compound & symmetry & system & method & remark & result \\
\hline
Sc atom adsorbed on free-standing graphene containing a divacancy with 4 N-for-C substitutions around its edge & - & - & HSE06+rVV10 on r2SCAN+rVV10 geometries & not checked against measurements; leaving the opening costs more & barrier to pass through the sheet from where it lands 0.96 eV \\
pre-reaction complex of the gas-phase ligand exchange MoO$_2$F$_2$ + AlH$_3$ → MoH(O)$_2$F + AlH$_2$F & - & singlet state & ωB97X-D3(BJ) & - & Al-F distance (bond that the reaction forms) 3.78 Å; Al-F Mayer bond order (bond that the reaction forms) 0.00 \\
F-covered Cu(100) (8.9 F atoms per nm² on the terrace) & - & etch step *CuF + *F → CuF2(g) (the Cu is an adatom, and takes F from the terrace), surface unit cell of 1.01 nm² & r2SCAN+rVV10 & the open-shell product is less sure & zero-point correction to the reaction energy (to the separated products) -0.01 eV \\
single oxygen vacancy with an added SH unit near the amorphous Al$_2$O$_3$/amorphous InGaZnO$_4$ heterointerface & - & at a depth of 0.2 Å in amorphous InGaZnO$_4$ from interface 1 & DFT-HSE06 & one site in one model; a metastable level; the passivant doesn't stay bonded at the defect; this method missed its lab check & transition level above valence band of amorphous InGaZnO4 (+2/+1) 1.36 eV \\
gas-phase reaction Hf(iBu)4 → HfH(iBu)3 + Me2C=CH2 & - & - & transition-state theory on r2SCAN-D4//PBE0-D3(BJ) & not checked against measurements; the saddle lies below the separated products & log10 of the high-pressure rate constant in s⁻¹ (200 °C) 1.8; log10 of the high-pressure rate constant in s⁻¹ (300 °C) 3.8; log10 of the high-pressure rate constant in s⁻¹ (400 °C) 5.2 \\
hydroxylated α-cristobalite SiO$_2$(101) (single silanols, 4.9 OH/nm²) & - & C atom (in C12H29HfN3; bonded to 3 H and C; one of 6 alike) of the adsorbed product of the step O-Hf(NEt2)3* + H → O-Hf(NEt2)2(NEtCHMe)* + H2 (earlier: Hf(NEt2)4 binds at O-H and loses NEt2 as HNEt2), adsorbed at an areal density of 0.61/nm² & HSE06 ΔSCF on r2SCAN+rVV10 geometries & its lab check passed, but had no case like this; the product may have lower forms & core-level C 1s binding energy (from the vacuum level of the adsorbate-free surface, calibrated to one measured line) 289.93 eV \\
non-crystalline Si$_3$N$_4$ with 4.3 surface NH$_2$ and 4.3 surface NH per square nanometer & - & reaction Ru(tmm)(CO)3 → Ru(tmm)(CO)2* + CO (Ru(tmm)(CO)3 = tricarbonyl(trimethylenemethane)ruthenium) at a full inhibitor layer of benzenethiol (bound by PhSH + NH2* → C6H5S* + NH3; 3.4 per nm²), 1.16 nm² surface unit cell & optB88-vdW//r2SCAN+rVV10 & not checked against measurements; a higher saddle may lie on the way; from a constrained structure, not a true saddle; its edge-sharing tetrahedra may be unusually reactive; one patch of a glass that a learned potential made; the slab has a lower form & transition-state energy (relative to the separated reactants) 2.33 eV; activation barrier (from the adsorbed state) 2.97 eV; shift of the transition-state energy by the inhibitor (inhibited less uninhibited surface, each at its best site) 1.62 eV \\
layered hexagonal phase of GaN with a lutetium cation fraction of 8.33%, constrained to stay flat & - & epitaxial constraint: wurtzite-phase (0001), biaxial strain +1%, single quasirandom configuration, Ga$_{44}$Lu$_4$N$_{48}$ & r2SCAN+rVV10 & - & effective coordination number of Ga 3.1; mean bond length of Ga 1.869 Å; effective coordination number of Lu 4.3; mean bond length of Lu 2.142 Å; effective coordination number of N 3.0; mean bond length of N 1.878 Å \\
a-InGaZnO$_4$ model prepared by cooling at 270 K/ps & - & O atom (bonded to 2 Ga and 1 Zn at 1.84 to 2.02 Å), no defects, quench #5 & HSE06 on r2SCAN geometries & such values missed their lab check; a learned potential made the glass & quadrupole coupling C_Q of ¹⁷O 3.04 MHz \\
the first transition state in the aqueous cleavage of the Si-O bond of SiF3-OSi(OH)3 (a cluster model of SiO2) by two HF & - & 3 further explicit waters, etchant at 1 mol/L, its parts already together, associative path; at this point: Si-F forms and H transfer & B3LYP-D4/C-PCM & - & Si-O distance (bond to the leaving group) 1.592 Å; magnitude of the imaginary frequency 109 cm-1; Si-F distance (forming bond) 2.329 Å; angle between the forming bond and the bond to the leaving group 82 degrees \\
an isolated pair of neutral Ga and I atoms & - & lowest electronic state found, classical scattering by the repulsive part of the potential, by centre-of-mass energy & scalar-relativistic MP2 & not checked against measurements & momentum-transfer cross section (at 100 eV) 4.65 Å²; momentum-transfer cross section (at 300 eV) 2.95 Å² \\
the reaction CoH(PF3)2* → Co(PF3)2* + H* on Co/Si-terminated CoSi(100) & - & - & RPBE//rev-vdW-DF2 & - & activation barrier from the adsorbed reactant 0.44 eV \\
normal spinel Al$_2$MgO$_4$ & - & Mo replacing Mg (Mo$_{Mg}$) & DFT-HSE06 & - & distance from the Mo atom to its nearest neighbour, O (charge +4) 1.75 Å; displacement of the Mo atom from the lattice site (charge +4) 0.00 Å; distance from the Mo atom to its nearest neighbour, O (charge +3) 1.82 Å; displacement of the Mo atom from the lattice site (charge +3) 0.01 Å; distance from the Mo atom to its nearest neighbour, O (charge +2) 1.90 Å; displacement of the Mo atom from the lattice site (charge +2) 0.01 Å \\
gas-phase reaction Si(NHtBu)4 → Si(NH2)(NHtBu)3 + Me2C=CH2 & - & - & PBE0-D3(BJ) & - & magnitude of the transition state's imaginary frequency 896 cm-1; C-H distance in the transition state (breaking bond) 1.730 Å; N-C distance in the transition state (breaking bond) 1.576 Å; N-H distance in the transition state (forming bond) 1.127 Å \\
La-doped HfO2/SiO2 on Si(001) & - & Si dangling bond (backed by two Si and one O) (charge +1; 0.9 Å into the Si from the Si/SiO2 interface at the channel's lower face; nearest its centre are Si at 0.0 Å, O at 1.6 Å and Si at 2.3 Å) in a stack & PBEsol on HSE06 geometries & atoms' shifts narrowly missed their lab check; one small model of the interface & initial-state O 1s binding-energy shift caused by the defect (one atom 4.3 Å from the defect's centre, the lower in value of 2 sorts there) 0.31 eV; initial-state O 1s binding-energy shift caused by the defect (one atom 4.3 Å from the defect's centre, the higher in value of 2 sorts there) 0.37 eV \\
the gas-phase dissociation CH2CHO → CHCHO + H & - & parent molecule: vinoxy radical & PBE0-D3(BJ)//ωB97X-D3(BJ) & not checked against measurements; a species has a lower, rearranged form & bond dissociation energy at 0 K 4.58 eV \\
rutile SnO2 & P42/mnm & Ga on Sn's site, charge 0, spin 1/2, about C2v symmetry & r2SCAN on HSE06 geometries & - & net spin on all the Ga atoms -0.01 electrons; net spin on all the O atoms 1.03 electrons; net spin on all the Sn atoms -0.03 electrons \\
non-crystalline Al$_2$O$_3$ layer over a non-crystalline InGaZn$_4$O$_7$ underlayer & - & Zn atom (bonded to 4 O at 1.93 to 2.05 Å; 5.3 Å into the amorphous InGaZn4O7 from the interface) in a stack & DFT-HSE06 & one small model of the interface & intrinsic-atomic-orbital (IAO) charge of Zn (ground state) 1.50 e \\
GaAs (F-43m) with Zn on 3.12% of the Ga sites (6.9×10²⁰ cm⁻³) & - & periodic array of neutral dopants, at the undoped r2SCAN lattice, no spin-orbit coupling & LAK on r2SCAN geometries & not checked against measurements & Fermi level below the valence band edge 0.214 eV; Fermi level below the conduction band edge 1.599 eV \\
gaseous RhH(CO)4⁻ & - & doublet, rearranged, anion of: tetracarbonylhydridorhodium & ωB97X-D3(BJ) & - & Hirshfeld charge on the Rh atom 0.07 e; Hirshfeld charge on the H atom 0.00 e; Hirshfeld spin population on the Rh atom 0.21; Hirshfeld spin population on the H atom 0.03 \\
non-crystalline In-Zn oxide of metal composition In:Zn = 1:1 & - & Zn atom (bonded to 5 O; to 4 O without the defect; 2.14 Å from the defect) at interstitial H (charge -1; as a hydroxyl; nearest metals Zn at 2.2 Å, Zn at 2.4 Å, In at 2.6 Å, In at 2.6 Å and In at 2.7 Å) & LAK on r2SCAN geometries & such values missed their lab check; a learned potential made the glass; metals trap two of the electrons, and in HSE06 such forms are almost never as stable as charge +1; includes a lasting rearrangement of the glass & quadrupole coupling C_Q of ⁶⁷Zn 15.4 MHz \\
isolated neutral Kr–Ba atom pair & - & lowest state found, E(AB) − E(A) − E(B) & scalar-relativistic PBE0 & not checked against measurements & interaction energy (1.4 Å apart) 66.50 eV; interaction energy (1.5 Å apart) 48.32 eV; interaction energy (1.6 Å apart) 34.91 eV; interaction energy (1.8 Å apart) 18.24 eV; interaction energy (2 Å apart) 9.574 eV; interaction energy (2.2 Å apart) 4.990 eV \\
H$_2$ adsorption complex on clean Mo(110) & - & associative (non-dissociative) adsorption at 0.89 nm⁻² & r2SCAN+rVV10 & at best metastable, as a reacted form is lower in r2SCAN+rVV10 & shortest bond from adsorbate H to surface Mo 1.88 Å; largest change in H-H bond length on adsorption 0.128 Å \\
zinc blende GaN co-doped with 12.5% Ca and 12.5% Hf on the cation sites & - & fully relaxed, single Ga$_{36}$Ca$_6$Hf$_6$N$_{48}$ SQS & r2SCAN+rVV10 & - & effective coordination number of N 3.7; mean bond length of N 1.983 Å \\